DFT results

compound  symmetry  system  functional  remark  result  measured
AgSnGaF6  P3, #143  (0001) in-plane biaxial strain of +1.5%  HSE06+BSE  -  lowest direct exciton binding energy 2.161 eV; lowest bright exciton energy 4.449 eV; BSE refractive index at 589 nm 1.904  -
Ta2O5  C2/m  -2.25% biaxial strain in the (010) plane, other dimensions held  HSE06+BSE  -  lowest direct exciton binding energy 0.729 eV; lowest bright exciton energy 4.223 eV; BSE refractive index at 589 nm 2.074  unstrained Ta2O5 (phase not stated): refractive index = 2.24 (single crystal, at 514.5 nm)
magnesium orthosilicate (Mg2SiO4)  P-3m1, #164  (0001) in-plane biaxial strain of -0.8%  HSE06+BSE  -  lowest direct exciton binding energy 0.753 eV; BSE refractive index at 589 nm 1.717  unstrained Mg2SiO4 (forsterite): refractive index = 1.67 (at 589 nm, single value for birefringent crystal)
orthorhombic perovskite yttrium scandate  -  -  HSE06+BSE  -  lowest direct exciton binding energy 0.601 eV; lowest bright exciton energy 5.696 eV; strong-absorption onset (α = 10 μm⁻¹) 5.600 eV; reflectivity at 589 nm 13.15 %; optical constant n at 589 nm 2.138  -
2H-YCuO2  -  -  G0W0+BSE  -  lowest direct exciton binding energy 0.844 eV; reflectivity at 589 nm 18.45 %; optical constant n at 589 nm 2.506  -
SrW2O6  C2/m  -  HSE06+BSE  -  lowest direct exciton binding energy 1.187 eV; lowest bright exciton energy 1.674 eV; strong-absorption onset (α = 10 μm⁻¹) 2.025 eV  -
xenon (Xe)  Fm-3m, #225  -  HSE06+BSE  -  lowest direct exciton binding energy 1.591 eV; lowest bright exciton energy 5.792 eV; strong-absorption onset (α = 10 μm⁻¹) 5.564 eV; reflectivity at 589 nm 5.373 %; optical constant n at 589 nm 1.603  Xe (solid, Fm-3m): exciton binding energy = 1 eV (Γ(3/2) exciton series, VUV absorption exciton series), refractive index = 1.443 (at 546.1 nm, solid at the triple point)
trifluorosilane (SiHF3)  P63, #173  at 2 gigapascals  HSE06+BSE  -  lowest direct exciton binding energy 2.929 eV; lowest bright exciton energy 7.652 eV; BSE refractive index at 589 nm 1.454  -
C16H11ClO  P1, #1  -  HSE06+BSE  -  lowest direct exciton binding energy 2.038 eV; lowest bright exciton energy 2.357 eV  -
In2F3  C2/m, #12  (001) in-plane biaxial strain of +1.5%  HSE06+BSE  -  lowest direct exciton binding energy 0.557 eV; lowest bright exciton energy 2.398 eV  -
Ba2HfZrF12  C222, #21  +1.5% (100) biaxial strain, out-of-plane dimension fixed  HSE06+BSE  -  lowest direct exciton binding energy 2.486 eV; lowest bright exciton energy 7.234 eV; BSE refractive index at 589 nm 1.615  -
C3IN  P21/m, #11  lattice fixed to that of C3BrN  HSE06+BSE  -  lowest direct exciton binding energy 1.525 eV; BSE refractive index at 589 nm 2.374  -
CH3N3O2Se  P-1, #2  +1.6% (010) biaxial strain, out-of-plane dimension fixed  HSE06+BSE  -  lowest direct exciton binding energy 3.348 eV; lowest bright exciton energy 3.019 eV  -
SnCl3Br  Pmn21  at 2 GPa  HSE06+BSE  -  lowest direct exciton binding energy 1.545 eV; lowest bright exciton energy 3.163 eV; BSE refractive index at 589 nm 1.957  -
Ca3Nb2O8  R-3m, #166  -  HSE06+BSE  -  lowest direct exciton binding energy 0.796 eV; lowest bright exciton energy 5.093 eV; BSE refractive index at 589 nm 1.990  -
nitrogen (N)  Immm, #71  at 3 gigapascals  HSE06+BSE  -  lowest direct exciton binding energy 5.163 eV; lowest bright exciton energy 7.457 eV; strong-absorption onset (α = 10 μm⁻¹) 7.339 eV; reflectivity at 589 nm 4.220 %; optical constant n at 589 nm 1.517  N2 (solid) at ambient pressure: refractive index = 1.22 (4 K)
magnesium hexafluorostannate (MgSnF6)  Fm-3m, #225  -  HSE06+BSE  -  lowest direct exciton binding energy 2.637 eV; lowest bright exciton energy 5.582 eV; BSE refractive index at 589 nm 1.433  -
KZnInCl6  P312, #149  -  G0W0+BSE  -  lowest direct exciton binding energy 1.258 eV; lowest bright exciton energy 5.553 eV; BSE refractive index at 589 nm 1.778  -
AlNbF8  Amm2, #38  -  G0W0+BSE  -  lowest direct exciton binding energy 2.820 eV; reflectivity at 589 nm 3.187 %; optical constant n at 589 nm 1.435  -
2H-tin disulfide  -  -  HSE06+BSE  -  lowest direct exciton binding energy 0.434 eV  -
MgMn2Cl6  C2/m, #12  -  HSE06+BSE  not the ground state  lowest direct exciton binding energy 1.215 eV; lowest bright exciton energy 5.108 eV; BSE refractive index at 589 nm 1.796  -
Mg2SnS4  I-42m, #121  (100) in-plane biaxial strain of +3.6%  HSE06+BSE  -  lowest direct exciton binding energy 0.633 eV; lowest bright exciton energy 2.906 eV; BSE refractive index at 589 nm 2.345  -
RbAgC2  P42/mmc, #131  lattice fixed to that of CsAgC2  HSE06+BSE  -  lowest direct exciton binding energy 1.285 eV; lowest bright exciton energy 2.808 eV; strong-absorption onset (α = 10 μm⁻¹) 2.993 eV; reflectivity at 589 nm 11.87 %; optical constant n at 589 nm 2.051  -
C7H5F2NO  P21, #4  -  HSE06+BSE  -  lowest direct exciton binding energy 2.491 eV; lowest bright exciton energy 3.799 eV  -
Na3AlF6  I4/mmm  -  G0W0+BSE  -  lowest direct exciton binding energy 2.007 eV; BSE refractive index at 589 nm 1.303  Na3AlF6 (P21/c): refractive index = 1.35 (at 5000 nm)
Sc3Al3WO12  R3  -  G0W0+BSE  -  lowest direct exciton binding energy 1.239 eV; BSE refractive index at 589 nm 2.158  -
CI3F3Si  C2/m, #12  -  HSE06+BSE  -  lowest direct exciton binding energy 1.845 eV  -
LiAg2MoO3F3  R3, #146  lattice fixed to that of Na2LiMoO3F3  HSE06+BSE  -  lowest direct exciton binding energy 1.018 eV; lowest bright exciton energy 2.658 eV; BSE refractive index at 589 nm 2.212  -
Na4SeO5  I4  -  HSE06+BSE  -  lowest direct exciton binding energy 2.324 eV; lowest bright exciton energy 2.575 eV  -
ytterbium(II) chloride (YbCl2)  P-3m1, #164  -  HSE06+BSE  -  lowest direct exciton binding energy 0.882 eV; lowest bright exciton energy 6.035 eV; BSE refractive index at 589 nm 1.819  -
C4H5BrN2O  P-1, #2  at 1 gigapascals  HSE06+BSE  -  lowest direct exciton binding energy 1.262 eV; lowest bright exciton energy 3.927 eV; BSE refractive index at 589 nm 1.899  -
CCl3F3Ge  C2/m, #12  -  HSE06+BSE  -  lowest direct exciton binding energy 2.660 eV; lowest bright exciton energy 4.064 eV; BSE refractive index at 589 nm 1.679  -